{"formula": "Ca₂Si₅N₈", "sg": "Cc", "xc": "DFT (r2SCAN)", "refractive index n for polarisation along θ = 14° from z, φ = 0° from x": 2.021, "refractive index n for polarisation along θ = 76° from z, φ = 180° from x": 2.028}